First-principles data

* InAl3P2As2 (R3m), at 2 GPa: r²SCAN min. optical phonon freq. at Γ (imag. as negative) 52.71 1/cm, direction-averaged optical dielectric constant 8.208, long-wavelength index of refraction (isotropic average) 2.865, double refraction (ne − no) 0.027
* monoclinic Ca2ZnO3 (P21/m): HSE V/N 12.4 Å3/atom
* tetragonal Mg4SSe2Te (P-4m2): PET-MAD-S 1.6 (machine-learned potential) formation energy -1.41 eV/atom
* monoclinic AlGaV2O8 (C2/m): r²SCAN (remark: doubtful) me* 5.25 m_0
* monoclinic ZnTeO4 (P2/c), at 8 GPa: RS-DDH calculated direct gap Eg,dir 3.981 eV
* trigonal NbTiMoS6 (P3m1): DFT-LDA density of states within about 0.2 eV of the Fermi energy 0.453 states/eV per atom
* CaMgC2N4 (P2/m): r²SCAN highest phonon frequency at q = 0 for the cell used in the calculation 2138 1/cm, energy relative to the composition-weighted average of MgCN2 and CaCN2 in their R-3m forms 29.92 meV per atom
* rhombohedral lanthanum lutetium oxide (R-3): r²SCAN calculated density 7.752 g/cc, average nearest-neighbour interatomic distance 2.236 Å, a 5.886 Å, lattice constant c 15.50 Å, mean bond length between the Lu site and its 6 nearest neighbours 2.246 Å
* enargite-type copper(I) tetrathiophosphate, -1.5% biaxial strain in the (010) plane, other dimensions held: GGA-PBEsol (remark: doubtful) direction-averaged optical dielectric constant 10.19, long-wavelength index of refraction (isotropic average) 3.192
* hexagonal NiIn (P6/mmm), on the lattice of CuIn: HSEsol calculated band-gap energy 0.00 eV
* hexagonal BaRh3B2 (P6/mmm): SevenNet-0 (machine-learned potential) stiffness matrix element C44 54.73 GPa, polycrystalline Poisson's ratio ν (Hill average) 0.343, isotropic aggregate VP 5.050 km/s, shear sound speed (polycrystalline) 2.467 km/s, θD from elastic constants 338.0 K
* ZrTiSe2S2 (P2/m): r2SCAN+D3(BJ) (remark: doubtful: the cell and its end members may not have kept one structure) energy relative to the composition-weighted average of ZrTiS4 and ZrTiSe4 in their P2/m forms 11.70 meV per atom
* GeSi7 (Cm), -2.4% biaxial strain in the (001) plane: HSE longest center-to-vertex distance in the Si coordination polyhedron 2.383 Å, ε⊥ (normal to the (001) plane) 1.506 %
* hexagonal SrPt3Sn2 (P6/mmm): PET-MAD-S 1.6 (machine-learned potential) V/N 21.0 Å3/atom
* tetragonal Cu2GaPSe4 (I-42m): PET-OMat-S (machine-learned potential) V/N 23.2 Å3/atom
* monoclinic Cd2HgSTe2 (Cm): DFT-LDA (remark: doubtful: it includes the strain energy of another functional's geometry) formation energy -0.32 eV/atom
* KScZr2O6 (Imm2): HSE formation energy -3.24 eV/atom
* ZrSe2 (P63mc): SCAN+rVV10 calculated band-gap energy 0.77 eV; vs observed: ZrSe2 (P-3m1): band gap = 1.2 eV
* monoclinic Hg3ZnTe4 (Pm): r²SCAN (remark: without LO-TO splitting) top zone-centre optical mode 167 1/cm
* rhombohedral VCr3S6 (R-3): GAM (remark: not the ground state) formation energy -0.51 eV/atom
* monoclinic Cd6SeS3Te2 (C2): GGA-PBEsol isotropic aggregate VP 3.655 km/s, shear sound speed (polycrystalline) 1.687 km/s, θD from elastic constants 185.9 K
* CaCo2Si2 (I4/mmm): DFT-LDA density of states within about 0.2 eV of the Fermi energy 0.449 states/eV per atom
* trigonal Ru3CuAl2 (P3m1): r²SCAN V/N 13.7 Å3/atom
* Ga (Cmcm), at 3 GPa: GGA-PBEsol min. optical phonon freq. at Γ (imag. as negative) 45.75 1/cm
* Mg3Sc4Cu (P4/mmm): GGA-PBEsol density of states within about 0.2 eV of the Fermi energy 1.102 states/eV per atom
* orthorhombic RuAl3 (Cmcm): HSE calculated band-gap energy 0.00 eV
* cubic Mn2CoSn (F-43m), +2% biaxial strain in the (111) plane: GGA-PBEsol (remark: doubtful) min. optical phonon freq. at Γ (imag. as negative) 177.0 1/cm
* rhombohedral zinc metasilicate (R3c): r²SCAN hole conductivity effective mass (directional harmonic mean) 1.984 m_0
* monoclinic InAl3Ga2N6 (Cm), +1.5% biaxial strain in the (001) plane: HSEsol calculated band-gap energy 3.45 eV
* orthorhombic Ta2HfW3 (Cmmm): GGA-PBEsol formation energy 0.03 eV/atom
* tetragonal Hf2MnRh (P4/mmm), +1.6% uniaxial strain along [110]: HSE calculated band-gap energy 0.00 eV
* SrAgSi (I-4m2): GGA-PBEsol bulk modulus B0 56 GPa